Calculated properties

- one adsorbed Cu atom at an A-type step (square microfacet) of Cu(111) with an alternating Cu–Sb step edge: transition-state theory on RPBE with r²SCAN+rVV10's prefactor (remark: the same calculation in r2SCAN+rVV10 missed its lab check on barriers; the adatom is metastable, as it's lower once it enters or rearranges the surface; the added element's arrangement is assumed; only a scale, as the barrier is under 3 kT) rate per path of hopping on the terrace (100 °C) 1.4e+11 s⁻¹, rate per path of hopping on the terrace (250 °C) 2.9e+11 s⁻¹, rate per path of hopping on the terrace (400 °C) 4.5e+11 s⁻¹
- one adsorbed Rh atom at an A-type step (square microfacet) of Rh(111) with an alternating Rh–Bi step edge: transition-state theory on RPBE with PBEsol's prefactor (remark: the same calculation in r2SCAN+rVV10 missed its lab check on barriers; the adatom is metastable, as it's lower once it enters or rearranges the surface; the added element's arrangement is assumed; only a scale, as the barrier is under 3 kT) rate per path of hopping on the terrace (250 °C) 1.3e+11 s⁻¹, rate per path of hopping on the terrace (400 °C) 2.4e+11 s⁻¹
- single copper adatom at a close-packed step of Ir(100): transition-state theory on RPBE with r²SCAN+rVV10's prefactor (remark: the same calculation in r2SCAN+rVV10 missed its lab check on barriers) rate per path of hopping on the terrace (25 °C) 400 s⁻¹, rate per path of hopping on the terrace (100 °C) 40000 s⁻¹, rate per path of hopping on the terrace (250 °C) 7.6e+06 s⁻¹, rate per path of hopping on the terrace (400 °C) 1.4e+08 s⁻¹
- single iridium adatom at a close-packed step of Mo(110): transition-state theory on PBEsol with r²SCAN+rVV10's prefactor (remark: the same calculation in r2SCAN+rVV10 missed its lab check on barriers) rate per path of hopping on the terrace (25 °C) 0.0032 s⁻¹, rate per path of hopping on the terrace (100 °C) 2.7 s⁻¹, rate per path of hopping on the terrace (250 °C) 5900 s⁻¹, rate per path of hopping on the terrace (400 °C) 420000 s⁻¹
- single Ru adatom at a square-microfaceted A step of Ru(0001) whose edge has Al in every third site: transition-state theory on RPBE with PBEsol's prefactor (remark: the same calculation in r2SCAN+rVV10 missed its lab check on barriers; the added element's arrangement is assumed) rate per path of hopping on the terrace (25 °C) 1.0 s⁻¹, rate per path of hopping on the terrace (100 °C) 340 s⁻¹, rate per path of hopping on the terrace (250 °C) 250000 s⁻¹, rate per path of hopping on the terrace (400 °C) 9.6e+06 s⁻¹